Simulation summary

## Cl diffusion along the Σ11 (113)[1$\bar{1}$0] symmetric tilt grain boundary in fcc Au
DFT (r2SCAN) results
remark: this method missed its lab check
migration barrier of the pair of substitutional Cl and a vacancy on Au sites (along [1-10]): 0.83 eV
migration barrier of the pair of substitutional Cl and a vacancy on Au sites (along [33-2]): 1.07 eV
migration barrier of the Cl interstitial or interstitialcy (along [1-10]): 0.22 eV
migration barrier of the Cl interstitial or interstitialcy (along [33-2]): 0.33 eV

## parallel GaSe homobilayer undergoing a sliding-induced stacking transition from AbbA BccB to AbbA CaaC, biaxially strained by +4%, stacking written from the bottom layer up, anion sites capitalized
r²SCAN+rVV10 results
remark: not checked against measurements; the shear stress is rough
peak interlayer shear stress: 294 MPa